Simulation summary

atomic O adlayer on Si-terminated Mo5Si3(110), cell cross-section 1.01 nm^2; rev-vdW-DF2; Φ at 8.0 adsorbates per nm²: 5.38 eV; Δq_Bader per adsorbate (mean, negative for electron gain) at 8.0 nm⁻²: -1.51 e; Φ at 9.9 adsorbates per nm²: 5.66 eV; Δq_Bader per adsorbate (mean, negative for electron gain) at 9.9 nm⁻²: -1.47 e
hexagonal molybdenum monophosphide (MoP) (space group No. 187), freestanding 1.11-nm-thick (0001)-oriented thin film, ordered array of 5.5 hydrogen adatoms per nm² on the upper face of 7 atomic layers ending in molybdenum on both sides; RPBE on rescaled r²SCAN geometries (remark: this method missed its lab check on elements' work functions); average work function of the top and bottom surfaces: 3.96 eV